Simulation summary

formula  method  remark  activation energy (E<sub>a</sub>) relative to the adsorbed reactant state [eV]  transition-state level on the energy profile, with the gas-phase reactant as zero [eV]
dissociation of adsorbed MoOCl<sub>4</sub> into adsorbed MoOCl<sub>3</sub> and Cl on Mo(110)  optB88-vdW//rev-vdW-DF2  the same calculation in rev-vdW-DF2 missed its lab check; the saddle has no imaginary mode on a rigid slab; it probably has a faster way to split; the saddle is mainly another motion than the bond's breaking  0.00  -5.98
H loss from cyclo[C(CH<sub>2</sub>CH<sub>3</sub>)CH<sub>2</sub>CH<sub>2</sub>CHCHCH]* to the surface, giving cyclo[C(CH<sub>2</sub>CH<sub>3</sub>)CH<sub>2</sub>CHCHCHCH]* + H*, on Ru(0001)  rev-vdW-DF2  this method missed its lab check  0.02  -2.50